the Σ19 (32-50) twin boundary in WC-type TaN / r²SCAN + Landauer transport (remark: this method missed its lab check on pure metals' clean boundaries; a lower structure may exist; sensitive to the cell, as the crystal has few channels) / specific resistance 979 fΩ m² / mean electron reflection probability 97.1 % / Landauer conductance per area 0.0009918 ×10¹⁵ S/m²